DFT results

Within DFT-r2SCAN, the As–B complex (As(Ga)–B(Ga)) in ZB gallium arsenide (charge state 0) (remark: such values missed their lab check; one k-point can split like atoms by about 0.3 eV) is found to have an initial-state shift in As 3d core-electron binding energy (ΔCEBE) from its perfect-crystal value, for a single atom 4.6 Å from the defect center of -0.14 eV.
Within DFT-r2SCAN, substitutional Hg on the Ga site (Hg(Ga)) in CuAu-I ordered InGaAs₂ ((001) layers occupied alternately by In and Ga (in practice a mostly random solid solution), charge q = -1) (remark: such values missed their lab check; one k-point can split like atoms by about 0.3 eV) is found to have a mean initial-state As 3d binding energy shift of 4 atoms at 2.6 Å from the defect centre, relative to the pristine crystal of -0.46 eV.